Calculated properties

Formula, Symmetry, System, Method, Electronic DOS in a window of about ±0.2 eV centered on the Fermi energy [states/eV per atom], Average band velocity magnitude at EF [10⁵ m/s]
L10 PdZn, P4/mmm, -1.6% uniaxial strain along [001], GGA-PBE, 0.216, 11.43